Calculated properties

an independent-particle absorption spectrum (r2SCAN, shifted to HSE06's gap) run on LiSiB6 in Cmce, gap: HSE06, wavelength: 589, thickness: 500 finished: calculated energy of the absorption threshold above the fundamental gap = 0.54 eV, refractive index at a wavelength of 589 nm = 2.95, birefringence (λ = 589 nm) = 0.056
r2SCAN+rVV10 run on hexagonal YRbO₂ in P6₃/mmc, hexagonal finished: shear modulus G = 51 GPa, Young's modulus of elasticity = 130 GPa
r²SCAN run on CsSiC3 in P-3m1, (0001) surface finished: surface energy γ = 0.2 J m-2
r²SCAN run on HfNiPb in F-43m finished: formation energy per atom = -0.4 eV atom⁻¹
r2SCAN+rVV10 run on tetragonal GeSiSe₄ in P4̄2m, tetragonal finished: density ρ = 4.53 g/cm3, ΔE vs. competing phases = 49 meV atom⁻¹, cohesive energy = 3.63 eV atom⁻¹
r²SCAN run on cubic SnRhSb in F4̄3m, cubic finished: shear modulus G = 17 GPa, Young's modulus of elasticity = 48 GPa
r²SCAN run on tetragonal Hg₅K₁₆Te₈ in P4/mmm, tetragonal, (100) surface finished: surface energy γ = 0.2 J m-2
HSE06, as a correction to r2SCAN run on triclinic Bi₆MgO₂₀P₄ in P1̄, triclinic, (1̄11) surface, against: InP (remark: the crystal distorts in a learned potential) finished: ionization energy I from DFT-HSE06 = 7.11 eV, electron affinity (EA) from the HSE06 hybrid functional = 2.30 eV